near-interface H interstitial in the o-Hf0.5Zr0.5O2(100)/a-Al2O3 stack (0.1 Å into the amorphous Al2O3 from interface 1, bonded to 1 O at charge +1, bonded to 2 Al at charge -1) was studied in HISS (remark: one site in one model; shallow levels aren't counted; its depth differs with its charge), where its stable charge with the Fermi level at the VBM of orthorhombic Hf0.5Zr0.5O2 equals 1 e and its stable charge with the Fermi level at the CBM of orthorhombic Hf0.5Zr0.5O2 equals -1 e.